DFT (PBE) predicts that SnGeP2 in I-42d (remark: doubtful: it includes the strain energy of another functional's geometry) has a formation energy of 0.16 eV/atom.